Computed values

wurtzite BeO in P63mc, interstitial H, net spin 1 μB at charge 0 and 0 μB at charge -1 / HISS + one-dimensional multiphonon theory with HSE06 coupling (remark: one charge is never the lowest (negative U); other routes probably dominate; such values missed their lab check badly, and real capture can be far faster) / direct multiphonon capture cross-section at 300 K (hole capture at charge -1) 4e-19 cm²
cassiterite (tin dioxide), point defect Mn$_{\mathrm{Sn}}$, spin state with total moment 3 μB for defect charge 0 and 4 μB for defect charge -1 / r2SCAN + one-dimensional multiphonon theory with HSE06 coupling (remark: one charge would lose its carrier to a band; other routes probably dominate; such values missed their lab check badly, and real capture can be far faster) / direct multiphonon capture cross-section at 300 K (hole capture at charge -1) 7.6e-22 cm²